Computed values

[DFT-PBEsol] Ga7PBi6 (space group I-4m2): ΔHf = 0.04 eV atom⁻¹